First-principles data

BEEF-vdW run on Ni8Ge (space group I4/mmm, No. 139) finished: density of states within about 0.4 eV of the Fermi energy = 1.370 states/eV per atom, max. atomic spin moment ms = 0.372 μ_B
PET-MAD-S 1.6 (machine-learned potential) run on Cu3Zn (space group P63/mmc), (10-10) surface, 8.8 Å film finished: E_surf = 1.44 J m-2
PET-MAD-S 1.6+D3(BJ) (machine-learned potential) run on SrCa5S6 (space group C2/m, No. 12) finished: ΔEf = -2.57 eV per atom
PBEsol run on (110)-oriented Ti2TaFe surface (space group P4/mmm, No. 123), 8.4 Å thick film finished: density of states within about 0.2 eV of the Fermi energy = 0.940 states/eV per atom
HSE06 run on In5Ga3PAs7 (space group Pmm2, No. 25), Ga-site Zn (Zn_Ga) (next to 3 As and 1 P), 1/6 substitution (remark: doubtful: it includes the strain energy of another functional's geometry) finished: substitution energy = 0.92 eV
r²SCAN run on (100)-oriented FrCuF3 surface (space group I4/mcm, No. 140), 13.3 Å thick film finished: E_surf = 0.23 J m-2
MACE-MPA-0 (machine-learned potential) run on NbTi2Si3C6 (space group P3m1), neutral Nb vacancy, 48-atom cell, from the pure elements finished: defect formation energy = 4.00 eV
HSE06 run on (010)-oriented LiTlZnSe2 surface (space group C2/m, No. 12), 6.2 Å thick film finished: E_vac − E_VBM = 5.46 eV
r²SCAN run on chalcopyrite-type zinc tin antimonide, Sn-site Y (Y_Sn), dopant: Y, 25% finished: cell parameter a = 6.319 Å, unit-cell edge length c = 12.96 Å, average distance from the dopant site to its 4 nearest neighbors = 2.974 Å, change in cell volume per atom = 2.535 %
PBEsol run on Ba4AsSe2 (space group Cmcm, No. 63), As-site Al (Al_As), dopant: Al, 16.7% finished: density of states within about 0.4 eV of the Fermi energy = 0.599 states/eV per atom
vdW-DF run on Al2BPAs2 (space group P3m1), (11-20) surface, 3.7 Å film finished: CBM depth below vacuum = 4.18 eV
TASK run on IrBiTe (space group P213) finished: calculated Eg (direct) = 1.151 eV
PBEsol run on AgNCO (space group P21/m, No. 11) finished: calculated maximum gap around the Fermi energy = 2.954 eV, calculated energy separation between the highest filled and lowest empty states = 2.954 eV
PET-OMat-S (machine-learned potential) run on Zr5TaN6 (space group Pm, No. 6), N-site As (As_N) (next to 1 Ta and 5 Zr), 1/12 substitution finished: substitution energy = 4.61 eV
HSE06 run on CdHg5SeTe5 (space group P1, No. 1) finished: calculated energy separation between the highest filled and lowest empty states = 0.000 eV
HSE06 run on (100)-oriented SrMgZnGe2 surface (space group I-4m2, No. 119), 4.4 Å thick film finished: density of states within about 0.2 eV of the Fermi energy = 0.262 states/eV per atom
r²SCAN run on Ba2ZrS2Te2 (space group I4/mmm, No. 139), neutral native Te interstitial (Te_i), 35-atom supercell, referenced to the pure elements finished: defect formation energy = 1.56 eV
HSE06 run on ilmenite-type ZnGeO3 (space group R-3) finished: calculated maximum gap around the Fermi energy = 4.424 eV, calculated energy separation between the highest filled and lowest empty states = 4.424 eV
LDA run on (10-10)-oriented BaIrRh2In4 surface (space group R-3m, No. 166), 5.2 Å thick film finished: density of states within about 0.2 eV of the Fermi energy = 0.508 states/eV per atom
r²SCAN run on FePdNi3 (space group P-1, No. 2) finished: ΔEf = -0.05 eV per atom
PBEsol run on Mg2Ru2P (space group C2/m, No. 12), neutral H in an interstitial position (H_i), 30-atom supercell finished: density of states within about 0.4 eV of the Fermi energy = 0.365 states/eV per atom
HSE06 run on InGeTe3, Te-site P (P_Te) in a sheet, dopant: P, 4.17% finished: calculated maximum gap around the Fermi energy = 1.508 eV, calculated energy separation between the highest filled and lowest empty states = 0.000 eV
PBEsol run on CsLaTe2 (space group R-3m, No. 166) finished: electron effective mass m* = 0.52 m₀
r²SCAN run on Ca2AgIn5 (space group I4/mmm, No. 139), neutral H in an interstitial position (H_i), 32-atom supercell finished: displacement d_max of the most displaced host atom = 2.064 Å